Simulation summary

CdNbNi2 (space group #123)
functional: RPA@r2SCAN
formation energy: -0.1 eV per atom

Cu2InGaSe4 (space group I-42m)
functional: LDA
formation energy: -0.4 eV per atom

SSeSnSr (space group #25)
functional: MS2
remark: doubtful: it includes the strain energy of another functional's geometry
formation energy: -1.3 eV per atom

Be4PbSSe4 (space group #119)
functional: HSE06
formation energy: -0.8 eV per atom

CuGaPt2 (space group #47)
functional: r2SCAN+SOC
formation energy: -0.4 eV per atom

Na4Br3F (space group Pm-3m)
functional: PET-MAD-S 1.6 (machine-learned potential)
formation energy: -2.0 eV per atom

CaCl4Na2 (space group #12)
functional: PBEsol
formation energy: -2.1 eV per atom

CaGaNi2 (space group #166)
functional: HSE06
remark: doubtful: it includes the strain energy of another functional's geometry
formation energy: -0.4 eV per atom

As2CsMg2Na (space group #99)
functional: LDA
formation energy: -0.7 eV per atom

PtS2Te2Zr (space group #156)
functional: LDA
remark: doubtful: it includes the strain energy of another functional's geometry
formation energy: -0.9 eV per atom

AgScSnZn (space group #47)
functional: PBEsol
formation energy: -0.4 eV per atom

CaMg2S2Se (space group #71)
functional: LDA
remark: doubtful: it includes the strain energy of another functional's geometry
formation energy: -1.7 eV per atom

TlCdInI3Br3 (space group P1)
functional: HSE06
formation energy: -0.9 eV per atom

Nb3Te (space group Pm-3n)
functional: r2SCAN
formation energy: -0.2 eV per atom

AlN3W (space group #40)
functional: r2SCAN
formation energy: -0.6 eV per atom

Ni5Ta (space group #216)
functional: r2SCAN
formation energy: -0.2 eV per atom